r2SCAN meta-GGA gives GeHNaTh in P-6m2, hexagonal an E_form of -0.34 eV atom⁻¹.
r2SCAN meta-GGA gives BLuNNi in P4/nmm, tetragonal an E_form of -1.22 eV atom⁻¹.